DFT results

Sr₂AgBi (Pm3̄m)
functional: MS2
remark: doubtful: it includes the strain energy of another functional's geometry
formation enthalpy: -0.54 eV per atom

La₂NiS₄ (Fmmm)
functional: r2SCAN+rVV10
remark: doubtful: it includes the strain energy of another functional's geometry
formation enthalpy: -1.97 eV per atom

Zr₄GaPbC₂ (P6̄m2)
functional: DFT (PBEsol)
formation enthalpy: -0.79 eV per atom

TlInF₆ (R3̄)
functional: r2SCAN meta-GGA
formation enthalpy: -2.38 eV per atom

CdZnSSe (P6₃mc)
functional: r2SCAN meta-GGA
formation enthalpy: -0.83 eV per atom

Fe₅InAl₄ (P4/mmm)
functional: DFT (PBEsol)
formation enthalpy: -0.21 eV per atom

Co₃CuAl₄ (Pmmm)
functional: PET-OMat-S (machine-learned potential)
formation enthalpy: -0.49 eV per atom

HfVMo₂N₂ (Amm2)
functional: DFT-LDA
remark: doubtful: it includes the strain energy of another functional's geometry
formation enthalpy: -0.93 eV per atom

KBiSn₂O₆ (R3)
functional: HSE06 hybrid DFT
formation enthalpy: -1.56 eV per atom

La₂AgHg (Fm3̄m)
functional: RPA@r2SCAN
formation enthalpy: -0.34 eV per atom

ZrTi5S8 (Cmmm)
functional: r2SCAN meta-GGA
formation enthalpy: -1.58 eV per atom

LaRuMnSi₂ (F222)
functional: r2SCAN meta-GGA
formation enthalpy: -0.75 eV per atom

In₃Al₄AsP₆ (R3m)
functional: DFT (PBEsol)
formation enthalpy: -0.37 eV per atom

HfVN₂ (Pmmn)
functional: r2SCAN meta-GGA
remark: not the ground state; doubtful
formation enthalpy: -1.56 eV per atom

Mo₄C₃ (R3̄m)
functional: OFR2
formation enthalpy: -0.03 eV per atom

Li₂ReS₃ (R3̄c)
functional: DFT (PBEsol)
formation enthalpy: -0.77 eV per atom

Sr₂Cu₂GaGe₃ (Amm2)
functional: OFR2
remark: doubtful: it includes the strain energy of another functional's geometry
formation enthalpy: -0.44 eV per atom

CuGeSiP₃ (Cm)
functional: HSE06 hybrid DFT
remark: doubtful: it includes the strain energy of another functional's geometry
formation enthalpy: -0.13 eV per atom

MnFe₃Al₄ (P4/mmm)
functional: DFT (PBEsol)
formation enthalpy: -0.34 eV per atom

Hf₃Ga₅ (Pmmm)
functional: AM05
remark: doubtful: it includes the strain energy of another functional's geometry
formation enthalpy: -0.50 eV per atom

Ba2Ag3Se2Te2 (I4/mmm)
functional: DFT (PBEsol)
formation enthalpy: -0.70 eV per atom

RuFeNi₄ (Pmmm)
functional: MS-PBEl
remark: doubtful: it includes the strain energy of another functional's geometry
formation enthalpy: 0.03 eV per atom

YGe (P63/mmc), started as NiAs type
functional: DFT (PBEsol)
formation enthalpy: -0.59 eV per atom

AcCd₂BiO₆ (R3), R3 chemical order, 50% hetero-pairs
functional: r2SCAN meta-GGA
formation enthalpy: -1.80 eV per atom